Calculated properties

1. Al3InP2As2 (space group Cmm2): r2SCAN computed VBM–CBM gap 1.67 eV
2. Mo2WS2Se4 (space group Cm), ε_biax = -3.6% in the (001) plane, all other strains zero: rev-vdW-DF2 computed VBM–CBM gap 0.80 eV
3. Al3Ga5N4P4 (space group R3m): PBEsol computed VBM–CBM gap 0.00 eV
4. cesium hydride CsH (space group Pm-3m), +3% (111) biaxial strain: HSE06 computed VBM–CBM gap 3.53 eV [experiment: CsH (Fm-3m): band gap 4.4 eV (at zero pressure)]
5. beryllium zinc sulfide Be2Zn5S7 (space group R3m), +1% (0001) biaxial strain: HSE06 computed VBM–CBM gap 3.68 eV
6. Zn-Mn-Pt compound Zn5MnPt6 (space group Immm): r2SCAN+rVV10 (remark: not the ground state) computed VBM–CBM gap 0.00 eV
7. BaCa3S4 (space group Cmmm), P2/m order: HSE06 computed VBM–CBM gap 3.21 eV
8. cubic Laves phase Al2La (space group Fd-3m): r2SCAN+rVV10 computed VBM–CBM gap 0.00 eV [experiment: band gap 0 eV (a metal, no gap)]